First-principles data

tetragonal La5In4Sn (P4/mmm, no. 123) by DFT-r2SCAN => mean Bader atomic volume of lanthanum 26.2 Å^3, mean Bader atomic volume of indium 35.8 Å^3, mean Bader atomic volume of tin 35.5 Å^3
tetragonal ScPd14Cu (P4/mmm, no. 123) by DFT-r2SCAN => partial DOS of Sc 3d states at EF per eV and Sc atom 0.10, partial DOS of Pd 4d states at EF per eV and Pd atom 1.23, partial DOS of Cu 3d states at EF per eV and Cu atom 0.19
NbPd5Cu2 (I4/mmm) by DFT-r2SCAN => Nb 4d orbital occupancy per atom 3.9, Nb 4d-band center vs. EF (occupied states) -3.38 eV, Pd 4d orbital occupancy per atom 9.3, Pd 4d-band center vs. EF (occupied states) -3.41 eV, Cu 3d orbital occupancy per atom 9.8, Cu 3d-band center vs. EF (occupied states) -2.32 eV
monoclinic RbTl2WF6 (C2/m, no. 12) by r2SCAN+U => CBM effective mass 0.55 m0
rhombohedral YHfP2 (R-3m, no. 166) by DFT-r2SCAN => dNN(Hf–P) 2.65 Å, dNN(Y–P) 2.79 Å
orthorhombic LaFe2Co2B (Cmm2, no. 35) by DFT-HSE06 => calculated band-gap energy 0.00 eV
Y4MgPdZn2 (R-3m) by DFT-r2SCAN => absorptive part of the interband relative permittivity at 0.5 eV 79, absorptive part of the interband relative permittivity at 0.75 eV 43, absorptive part of the interband relative permittivity at 1 eV 26, absorptive part of the interband relative permittivity at 1.25 eV 19, absorptive part of the interband relative permittivity at 1.5 eV 15, absorptive part of the interband relative permittivity at 2 eV 15
monoclinic Li2SrNpF8 (C2, no. 5) by DFT-r2SCAN => electron DOS mass mde 31 m0, effective DOS Nc (T = 300 K) 4.3e+21 cm^-3, energy offset of the next same-spin conduction band 0.12 eV, energy offset to the CBM of the other spin channel 0.84 eV, density of states effective mass of holes 23 m0, effective valence band density of states (300 K) 2.8e+21 cm^-3
ErMo2SbO9 (C2/c) by DFT-r2SCAN (remark: 4f levels left out) => calculated band-gap energy 3.42 eV
Ca5Si2N6 (C2/c) by DFT-r2SCAN => elastic stiffness constant C46 -11.0 GPa
monoclinic Sr6Ag2S (P21/c, no. 14) by DFT-r2SCAN => plasma frequency 2.00 eV, r.m.s. Fermi speed 2.82 ×10⁵ m/s, ρ0λ product 37.4 ×10⁻¹⁶ Ω m², minimum plasma frequency 1.88 eV, maximum Drude plasma frequency 2.11 eV, resistivity scaling figure of merit ρλ for the best axis 33.9 ×10⁻¹⁶ Ω m²
monoclinic Rb2PaU2Se6 (C2/m, no. 12) by r2SCAN+rVV10 => magnetic polarization J 0.22 T
monoclinic Sc6PtAl3 (P21/m, no. 11) by DFT-r2SCAN => ρλ along the worst axis 48.1 ×10⁻¹⁶ Ω m², current spin polarization -2 %
monoclinic Ca3Ce2ThN6 (C2/m, no. 12) by DFT-HSE06 => calculated band-gap energy 2.35 eV
hexagonal La2NiPdSb2 (P-6m2, no. 187) by DFT-r2SCAN => mean atomic volume 24.8 A^3/atom
triclinic Co5RhIr4 (P-1, no. 2) by DFT-r2SCAN => elastic stiffness constant C11 491 GPa, elastic stiffness constant C12 129 GPa, elastic stiffness constant C13 145 GPa, elastic stiffness constant C22 467 GPa, elastic stiffness constant C23 162 GPa, elastic stiffness constant C33 442 GPa